cobalt germanide CoGe [P63/mmc, No. 194] | TASK | density of states within about 0.2 eV of the Fermi energy: 0.519 states/eV per atom
magnesium hafnium nitride MgHf3N4 [I4/mmm, No. 139], [001] axis strained uniaxially by +2.25% | DFT (PBEsol) | density of states within about 0.2 eV of the Fermi energy: 0.193 states/eV per atom | strain energy: 7.841 meV atom⁻¹ | uniaxial stress (tension positive): 9.868 GPa
HfNb2Sn intermetallic [P21/m, No. 11] | PET-OMat-S (machine-learned potential) | cell volume per atom: 20.5 Å^3/atom
AgScSeS [R3m] | HSE06 hybrid DFT | calculated band gap: 2.12 eV
lutetium selenide LuSe5 [Cmcm, No. 63] | vdW-DF-C09 | calculated band gap: 0.00 eV
CoNi3Sn2 [P-3m1], -1.2% biaxial strain in the (0001) plane | r2SCAN meta-GGA | unit-cell parameter a: 4.171 Å | unit-cell edge length c: 5.270 Å | ρ: 9.880 g/cm^3 | average nearest-neighbor distance: 2.491 Å | distance from tin to the closest atom in its first coordination shell: 2.419 Å | longest Sn–neighbour distance in the first coordination sphere: 2.799 Å
ScPtCuGa [F-43m] | rVV10 | density of states within about 0.2 eV of the Fermi energy: 0.485 states/eV per atom | mean Fermi speed: 5.562 10⁵ m/s
YLu2Sc3Pd6 intermetallic [Immm, No. 71], [001] axis strained uniaxially by +1% | HSE06 hybrid DFT | density of states within about 0.4 eV of the Fermi energy: 0.502 states/eV per atom | strain energy: 0.614 meV atom⁻¹ | uniaxial stress (tension positive): 0.964 GPa
Fe2Co2Ga [R-3m] | PET-OMat-S (machine-learned potential) | formation energy: -0.14 eV atom⁻¹
SrMg2Hg2 intermetallic [I4/mmm, No. 139], +0.8% biaxial strain parallel to (100) | DFT (PBEsol) (remark: doubtful: the k-mesh, or the interpolation on it, may be too coarse) | strain energy: 0.274 meV atom⁻¹ | mean in-plane normal stress in the tension-positive convention: 0.218 GPa
indium aluminum phosphide InAl2P3 [C2/m, No. 12], under 1.5 GPa | DFT (PBEsol) | cell volume per atom: 21.9 Å^3/atom
calcium copper arsenide CaCuAs [P-6m2, No. 187] | DFT (PBEsol) | frequency of the lowest Γ-point optical mode (negative values denote imaginary frequencies): 109.7 cm-1